At the r²SCAN+rVV10 level, zinc blende GaN with Be on 25% of the cation sites and Ge on 25% of the cation sites (stress-free, one quasi-random Ga24Be12Ge12N48 cell) shows an effective coordination number of Ga of 3.9, a mean bond length of Ga of 1.931 Å, an effective coordination number of Ge of 4.0, a mean bond length of Ge of 1.865 Å, an effective coordination number of Be of 3.8 and a mean bond length of Be of 1.789 Å. According to r²SCAN+rVV10, layered hexagonal GaN co-doped with 8.33 cat% Zn and 8.33 cat% Ti, held flat (clamped to the wurtzite phase's (0001) plane at 0% biaxial strain, one quasi-random Ga40Zn4Ti4N48 cell) has an effective coordination number of Ga of 3.1, a mean bond length of Ga of 1.853 Å, an effective coordination number of Zn of 3.0, a mean bond length of Zn of 1.896 Å, an effective coordination number of Ti of 3.6 and a mean bond length of Ti of 1.896 Å. According to r²SCAN+rVV10, rs-GaN with 25 cation% Zn and 25 cation% Ge (stress-free, one quasi-random Ga24Zn12Ge12N48 cell) has an effective coordination number of Ga of 5.8, a mean bond length of Ga of 2.103 Å, an effective coordination number of Ge of 5.7, a mean bond length of Ge of 2.024 Å, an effective coordination number of Zn of 5.9 and a mean bond length of Zn of 2.188 Å. According to r²SCAN+rVV10, layered hexagonal GaN co-doped with 12.5 cat% Ca and 12.5 cat% Ge, held flat (stress-free, one quasi-random Ga36Ca6Ge6N48 cell) has an effective coordination number of Ga of 3.7, a mean bond length of Ga of 1.967 Å, an effective coordination number of Ge of 4.2, a mean bond length of Ge of 1.938 Å, an effective coordination number of Ca of 4.7 and a mean bond length of Ca of 2.265 Å. According to r²SCAN+rVV10, layered hexagonal (held flat) GaN with Zn on 8.33% of the cation sites and Si on 8.33% of the cation sites (clamped to the wurtzite phase's (0001) plane at 0% biaxial strain, one quasi-random Ga40Zn4Si4N48 cell) has an effective coordination number of Ga of 3.1, a mean bond length of Ga of 1.853 Å, an effective coordination number of Zn of 3.1, a mean bond length of Zn of 1.893 Å, an effective coordination number of Si of 3.3 and a mean bond length of Si of 1.727 Å. According to r²SCAN+rVV10, wurtzite GaN with Li on 16.7% of the cation sites and Ta on 16.7% of the cation sites (stress-free, one quasi-random Ga32Li8Ta8N48 cell) has an effective coordination number of Ga of 3.8, a mean bond length of Ga of 1.938 Å, an effective coordination number of Li of 3.7, a mean bond length of Li of 2.031 Å, an effective coordination number of Ta of 3.9 and a mean bond length of Ta of 1.949 Å. According to r²SCAN+rVV10, rs-GaN with 25 cation% Be and 25 cation% Hf (stress-free, one quasi-random Ga24Be12Hf12N48 cell) has an effective coordination number of Ga of 5.0, a mean bond length of Ga of 2.076 Å, an effective coordination number of Hf of 5.6, a mean bond length of Hf of 2.170 Å, an effective coordination number of Be of 3.0 and a mean bond length of Be of 1.697 Å. At the r²SCAN+rVV10 level, zinc blende GaN with As on 4.17% of the anion sites (stress-free, Ga48N46As2 cell) shows an effective coordination number of Ga of 3.9, a mean bond length of Ga of 1.958 Å, an effective coordination number of N of 4.0, a mean bond length of N of 1.953 Å, an effective coordination number of As of 4.0 and a mean bond length of As of 2.263 Å.